Calculated properties

Within DFT (r2SCAN), PdCuAuIn (space group Pmmm) (at p = 3 GPa) is found to have a density of states within about 0.2 eV of the Fermi level of 0.359 states/eV per atom and a mean Fermi velocity of 7.892 10⁵ m/s. Within SevenNet-l3i5 (machine-learned potential), PtPd3Ni4 (space group I4/mmm) (remark: without LO-TO splitting) is found to have a highest zone-center phonon of 235 cm⁻¹. V8Ta (space group I4/mmm) ((001) plane strained biaxially by +1.5%) was studied in DFT (r2SCAN), where its lattice constant a equals 9.229 Å, its lattice constant c equals 2.977 Å, its density equals 7.708 g/cm³, its mean distance to the nearest neighbour equals 2.542 Å, its shortest distance from Ta to its first shell of neighbours equals 2.726 Å and its longest distance from Ta to its first shell of neighbours equals 3.127 Å. InBr2I (space group P6_3/mmc) was studied in MVS, where its hole mass (harmonic mean over directions) equals 1.457 m_e. Within WC, Cd3SnSe3Te (space group Amm2) is found to have a volume of 24.7 Å³ per atom. BaLuTe2Cl (space group P4/mmm) was studied in DFT-PBEsol, where its calculated band gap equals 0.72 eV. Within MACE-MPA-0 (machine-learned potential), Li5SbO4 (space group C2/m) is found to have a formation energy of -1.77 eV per atom. Within DFT (r2SCAN), ZnGaNO (space group Pca2_1) is found to have an electron effective mass of 0.18 electron masses. Within DFT-PBEsol, Cs4RbCuO2Se (space group P4/mmm) (remark: doubtful) is found to have a hole mass (harmonic mean over directions) of 1.981 m_e. Rb2CdGeSe4 (space group C2) was studied in vdW-DF3-opt1 (remark: doubtful: it includes the strain energy of another functional's geometry), where its energy relative to the I-4 order with 100% unlike pairs equals 41.05 meV/atom. U3O8 (space group Cmmm) (+2.25% biaxial strain in the (010) plane, other dimensions held) was studied in PBEsol+SOC (remark: doubtful), where its density of states within about 0.4 eV of the Fermi level equals 0.960 states/eV per atom, its largest spin moment on one atom equals 0.474 μB and its largest orbital moment on one atom, in size equals 0.737 μB. AuAsS (space group Pca2_1) ((001) plane strained biaxially by -1.5%) was studied in HSE06+D3, where its longest distance from As to its first shell of neighbours equals 2.479 Å and its strain normal to the (001) plane equals 0.498 %. Within HSE06+D3, WMo2Se4Te2 (space group P3m1) (ε_[11-20] = +1.2%, uniaxial) is found to have a calculated smallest direct gap of 1.051 eV, a hole mass (harmonic mean over directions) of 0.661 m_e, an energy relative to the unstrained cell of 1.581 meV/atom and a uniaxial stress, positive in tension of 1.943 GPa. Within hybrid DFT (HSE06), Au2CdSnS4 (space group Pmn2_1) (at the lattice parameters of Au2CdGeS4) is found to have a calculated band gap of 1.63 eV. Within LMBJ, cubic double perovskite Sr2AlNbO6 (+3% biaxial strain parallel to (001), zero out-of-plane strain) (remark: doubtful) is found to have an electron effective mass of 1.37 electron masses. CaCoNiGa2 (space group P4_2/mmc) (at the lattice parameters of CaCoNiSi2) was studied in DFT (LDA), where its density of states within about 0.2 eV of the Fermi level equals 0.530 states/eV per atom. ZnSe (space group P6_3mc) (ε_[11-20] = -1.6%, uniaxial) was studied in hybrid DFT (HSE06), where its calculated band gap equals 2.46 eV. Measurements on unstrained ZnSe (zincblende, F-43m) find a band gap of 2.82 eV (direct). Within DFT (r2SCAN), HfZrTi2N4 (space group R3m) is found to have a density of states within about 0.2 eV of the Fermi level of 0.336 states/eV per atom. 33R-SiC ((10-10) plane strained biaxially by -1.2%) was studied in DFT-PBEsol, where its calculated band gap equals 1.78 eV. Measurements on unstrained SiC (33R, R3m) find a band gap of 3.0 eV (4.2 K). Zr2TiS3Se3 (space group R3) (ε_[11-20] = +0.5%, uniaxial) was studied in PET-MAD-S 1.6+D3(BJ) (machine-learned potential), where its volume equals 22.9 Å³ per atom. Within PET-OMat-S (machine-learned potential), ordered Hf0.5Ti2.5C (space group Pm) (remark: without LO-TO splitting) is found to have a highest zone-center phonon of 661 cm⁻¹. Within rVV10, Xe (space group Fm-3m) (remark: doubtful) is found to have a hole mass (harmonic mean over directions) of 1.128 m_e. CrMnNi6 (space group P4/mmm) was studied in PBEsol+DMFT, where its largest lasting moment of a d shell in the paramagnet equals 3.512 μB and its largest instantaneous moment of a d shell equals 3.669 μB. Ti4AuIn3 (space group P4/mmm) was studied in DFT-PBEsol, where its bulk modulus equals 117 GPa.